Simulation summary

| formula | symmetry | case | functional | remark | isotropic ¹³C hyperfine coupling a [MHz] | axial ¹³C hyperfine coupling b (A∥ = a + 2b) [MHz] |
|---|---|---|---|---|---|---|
| 3C-silicon carbide | F-43m, no. 216 | Fe-on-Si substitution (Fe(Si)), 3C polytype, charge +2, spin 1, about Td symmetry, nucleus: C with 1 Fe at 1.91 Å and 3 Si at 1.92 Å, 1.91 Å from the atom with the most spin, mean of 4 alike | r2SCAN on HSE06 geometries | may be spin-contaminated; in a test radical the isotropic part was over 25% off the all-electron value | -9.73 | -3.36 |
| carbon | Fd-3m, no. 227 | N–N complex (N(C)–N(C)), charge +1, spin 1/2, about D3d symmetry, nucleus: C with 4 C at 1.53 to 1.55 Å, 2.51 Å from the atom with the most spin, mean of 12 alike | r2SCAN on HSE06 geometries | in a test radical the isotropic part was over 25% off the all-electron value | 4.75 | 0.89 |